DFT results

tetragonal ZrGeO4 (space group I41/a)
functional: DFT (r2SCAN)
shear modulus: 98 GPa
Young's modulus: 256 GPa

monoclinic LaNi2Si2 (space group C2/c)
functional: DFT (r2SCAN)
root-mean-square Fermi velocity: 3.74 10⁵ m/s
ratio of the middle to the lowest plasma frequency: 1.37

orthorhombic SiTe (space group Cmc21)
functional: r²SCAN+D4
volume: 29 Å³ per atom

trigonal Cu8In (space group P-31m)
functional: DFT (r2SCAN)
density: 9.18 g/cm³
energy above competing phases: 41 meV/atom
cohesive energy: 3.70 eV/atom
states at Fermi level: 0.30 per eV per atom

Co21Ge2B6 (space group Fm-3m)
functional: DFT-PBEsol
bulk modulus: 246 GPa

tetragonal SrNb7O9 (space group P4/mmm)
functional: phonons alone in r²SCAN, at 300 K
mean free path of electrons at 300 K in r2SCAN, with any correction for spin-orbit coupling: 7.2 nm
phonon-limited resistivity at 300 K: 41.73 μΩ cm

tetragonal Ca2Zn7Ga (space group P-4m2), (112) face
functional: DFT (r2SCAN)
surface energy: 0.9 J/m²

LN-type ZnSnO3
functional: hybrid DFT (HSE06)
lattice thermal conductivity in its best direction at 300 K by the Boltzmann equation in HSE06: 8.51 W/(m K)
rise in the lattice thermal conductivity in HSE06 at 300 K with one isotope of each element: 1.22 %